the gas-phase dissociative ionization e⁻ + HfCp(OMe) → Hf(OMe) + Cp⁺ + 2 e⁻ was studied in B2GP-PLYP-D3(BJ)//ωB97X-D3(BJ) (remark: not checked against measurements), where its 0 K thermochemical threshold energy equals 12.58 eV.
Within ωB97M-V//ωB97X-D3(BJ), the gas-phase dissociative electron attachment e⁻ + B(NMe2) → B⁻ + NMe2 (remark: not checked against measurements) is found to have a 0 K thermochemical threshold energy of 4.93 eV.